Simulation summary

* PbSnSe₃ (P2₁/m): G0W0@r²SCAN (with r²SCAN's spin-orbit coupling added) computed minimum direct band gap (G0W0+SOC) 0.82 eV, computed ΔE_g (direct minus fundamental, SOC-corrected G0W0) 0.01 eV
* RuRhAs₂ (Pmn2₁): GGA-PBEsol shear modulus 80 GPa, Young's modulus (Y) 210 GPa
* Fe5Ir7 (Cmmm), (201) surface: r²SCAN specific surface energy 2.24 J/m²
* Ni₃ZrO₅ (Pmma): r²SCAN+U density ρ 5.89 g/cm^3, energy above the convex hull of competing phases 53 meV/atom
* Na3AlOs2Si2O12 (I41/acd): r²SCAN largest local moment 1.32 μB, saturation magnetization 0.00 T, magnetic energy difference ΔE = E_other − E_FM (lowest-energy other order) -54.4 meV per magnetic atom
* quadruple perovskite CaCu₃Fe₄O₁₂ (Im-3): r²SCAN+U K_0 200 GPa
* Cu₂CdO₄ (Fd-3m): r²SCAN formation enthalpy -0.78 eV atom⁻¹
* MnCoB (Pnma): GGA-PBEsol largest local moment 1.92 μB, saturation magnetization 0.00 T, magnitude of the spin polarization at the Fermi level 0.00 %, magnetic energy difference ΔE = E_other − E_FM (lowest-energy other order) -78 meV per magnetic atom
* Mn2Rh4SnGe (P4/mmm): r²SCAN formation enthalpy -0.58 eV atom⁻¹
* KCuMnS₂ (I-4m2): r²SCAN magnetic moment per atom 0.00 μ_B/atom
* TiTa₂Si₂N₆ (R-3m): the RPA on the rivals' mixture (on r²SCAN's orbitals) ΔE_RPA relative to the competing phase mixture 48 meV/atom
* CdSc₂S₄ (Imma): r²SCAN V/N 21.3 Å³/atom